DFT results

| Crystal | Space group | Case | Method | Remark | Isotropic hyperfine parameter a for zirconium-91 [MHz] |
|---|---|---|---|---|---|
| monoclinic ZrO2 | P2_1/c | carbon-magnesium pair (C_O–Mg_Zr), charge 0, spin 1, on the O site with 3 Zr at a mean 2.09 Å, about C1 symmetry, nucleus: Zr with 6 O at 2.04 to 2.32 Å and 1 C at 2.52 Å, 2.52 Å from the atom with the most spin | r²SCAN on HSE06 geometries | the isotropic part is numerically unsure by about 3 MHz; the isotropic part lacks core polarization; in a test radical the isotropic part was over 25% off the all-electron value | -26.5 |